DFT results

We ran DFT-PBEsol on Ba2SrPbSe4 (#10) (+1.5% biaxial strain in the (001) plane) and found that its energy relative to the unstrained cell is 2.797 meV/atom and its mean in-plane stress, positive in tension is 0.922 GPa.